SnHfO4 [No. 65], -1% uniaxial strain parallel to [010] | GGA-PBE | strain energy 1.640 meV/atom | σ (uniaxial, tension positive) -3.881 GPa
HgZnO2 [Cmmm], +3.6% uniaxial strain along [100] | r²SCAN | strain energy 3.587 meV/atom | σ (uniaxial, tension positive) 2.321 GPa
AlY3O6 [No. 146], -3.6% uniaxial strain parallel to [11-20] | GGA-PBEsol | strain energy 9.663 meV/atom | σ (uniaxial, tension positive) -6.473 GPa
Co6TaTi [No. 123], ε = +2% along [100], all other strain components zero | PET-OMat-S (machine-learned potential) | strain energy 4.086 meV/atom | σ (uniaxial, tension positive) 5.394 GPa
Nb2Pd3Se8 [No. 55], (010) biaxial strain, ε∥ = -3.6%, ε⊥ = 0 | MACE-MPA-0+D3(BJ) (machine-learned potential) | strain energy 19.73 meV/atom | direction-averaged in-plane stress σip (positive for tension) -4.083 GPa
double perovskite BYNO, (111) biaxial strain, ε = +1% | PET-MAD-S 1.6+D3(BJ) (machine-learned potential) | strain energy 2.268 meV/atom | direction-averaged in-plane stress σip (positive for tension) 2.423 GPa
LaTiTaO6 [Pna21], -1.5% biaxial strain in the (001) plane | GGA-PBE | strain energy 6.137 meV/atom | direction-averaged in-plane stress σip (positive for tension) -4.865 GPa
Rb4NCl [No. 12], (001) biaxial strain, ε∥ = -3.6%, ε⊥ = 0 | GGA-PBEsol | strain energy 4.592 meV/atom | direction-averaged in-plane stress σip (positive for tension) -0.456 GPa
Ti2N2ClBr [No. 25], (001) biaxial strain, ε = -1.5% | MACE-MPA-0+D3(BJ) (machine-learned potential) | strain energy 5.015 meV/atom | direction-averaged in-plane stress σip (positive for tension) -3.108 GPa
calcio-olivine (C2S), (100) biaxial strain, ε∥ = +2%, ε⊥ = 0 | PET-OMat-S (machine-learned potential) | strain energy 7.515 meV/atom | direction-averaged in-plane stress σip (positive for tension) 4.054 GPa
ordered W0.5Mo0.5Si2 [No. 3], (001) biaxial strain, ε = -1.5% | HSE (remark: doubtful: it includes the strain energy of another functional's geometry) | strain energy 10.61 meV/atom
ordered W0.5Mo0.5 [No. 65], +1.5% uniaxial strain parallel to [001] | GGA-PBEsol (remark: doubtful) | strain energy 3.281 meV/atom
Cu5Ag3O4 [No. 8], (001) biaxial strain, ε = +3% | CHGNet 0.3.0+D3(BJ) (machine-learned potential) | strain energy 1.955 meV/atom | direction-averaged in-plane stress σip (positive for tension) 0.709 GPa
Bi8Te9 [No. 166], +2.25% uniaxial strain parallel to [11-20] | PBE+D3(BJ) | strain energy 2.357 meV/atom | σ (uniaxial, tension positive) 0.992 GPa
LaBiFe2O6 [R3], +1.6% biaxial strain in the (0001) plane | GGA-PBEsol (remark: doubtful) | strain energy 5.198 meV/atom | direction-averaged in-plane stress σip (positive for tension) 4.490 GPa
SrHfBi2Sb4 [P4/mmm], +3% biaxial strain in the (001) plane, other dimensions held | PET-MAD-S 1.6 (machine-learned potential) | strain energy 18.33 meV/atom | direction-averaged in-plane stress σip (positive for tension) 3.288 GPa